Simulation summary

| formula | symmetry | method | result |
|---|---|---|---|
| CsPbBr2Cl | Cmcm | r2SCAN+rVV10 | band centre from the valence band top (filled shells, Br 4p) -1.51 eV; electrons per atom (filled shells, Cl 3p) 5.6; band centre from the valence band top (filled shells, Cl 3p) -1.81 eV |
| YAsSe | P4/nmm | r2SCAN | states at the Fermi level 0.12 per eV per atom |